Cu (No. 225), atomic bromine adsorbed on the (111) surface, close-packed A step (square microfacet), unreconstructed vicinal (557) surface, terrace width 12.4 Å, one Br per 7.6 Å of step length
functional: PBEsol
remark: the same calculation in r2SCAN+rVV10 missed its lab check
E_terrace − E_step (total energies at the most stable site of each kind, positive if the step is preferred): 0.27 eV
step energy change Δβ per unit length (Br moved from terrace to step): -35 meV/Å
log10 enrichment factor of the preferred step site over the preferred terrace site from dilute-limit Boltzmann statistics at 25 °C: 4.5
log10 enrichment factor of the preferred step site over the preferred terrace site from dilute-limit Boltzmann statistics at 200 °C: 2.8
log10 enrichment factor of the preferred step site over the preferred terrace site from dilute-limit Boltzmann statistics at 400 °C: 2.0